First-principles data

We ran hybrid DFT (HSE06) on a N atom occupying an O lattice site in Ni3Sb4O6F6 (I-43m) (1 in 12) (remark: not the ground state) and found that its lattice constant a is 8.101 Å, its mean distance from the doped site to its 3 nearest neighbours is 1.961 Å and its change in volume per atom is -1.027 %. When wurtzite ZnSe (P63mc) is calculated with vdW-DF2, the theoretical widest gap near the Fermi level is 0.587 eV and the theoretical gap between filled and empty levels is 0.587 eV. As measured, it has a band gap of 2.8 eV (wurtzite, 300 K, direct). When a sheet of MnPd2O6 (P-31m) (1 layer) is calculated with DFT (LDA), the largest spin moment on one atom is 2.661 μB. We ran r2SCAN-L on AuAg4In (C2/m) and found that its density of states within about 0.2 eV of the Fermi level is 0.302 states/eV per atom. We ran PET-OMat-S+D3(BJ) (machine-learned potential) on a Si atom occupying a Te lattice site in cubic mercury(II) telluride (F-43m) (1 in 27) and found that its substitution energy is 1.53 eV. When a Ru atom occupying a Nb lattice site in fergusonite lutetium orthoniobate (25% Ru) is calculated with hybrid DFT (HSE06), the lattice constant a is 6.914 Å, the lattice constant b is 10.86 Å, the lattice constant c is 5.003 Å, the mean distance from the doped site to its 4 nearest neighbours is 1.849 Å and the change in volume per atom is -0.800 %. We ran LDA+U on SrZn2F6 (P-31m) and found that its volume is 13.4 Å³/atom. When Mo substituting for Ni in 2H-BaNiO3 (P63/mmc) (12.5% Mo) is calculated with PBEsol+DMFT, the largest lasting moment of a d shell in the paramagnet is 0.881 μB and the largest instantaneous moment of a d shell is 1.520 μB. We ran hybrid DFT (HSE06) on Fe2Au4Pd3 (C2/m) and found that its density of states within about 0.4 eV of the Fermi level is 0.300 states/eV per atom, its spin polarisation near the Fermi level is -15.83 % and its largest spin moment on one atom is 3.654 μB. We ran MACE-MPA-0 (machine-learned potential) on Sr2NiPt3Ge4 (P-4m2) and found that its volume is 19.6 Å³/atom. We ran DFT (LDA) on the (010) surface plane of BaScAuS3 (P2_1/m) (5.9 Å film) (remark: doubtful: it includes the strain energy of another functional's geometry) and found that its surface energy is 0.85 J/m2. When a neutral Al monovacancy in Ca5Zn2Al (Fmmm) (32-atom cell) is calculated with DFT (PBEsol), the density of states within about 0.4 eV of the Fermi level is 0.920 states/eV per atom.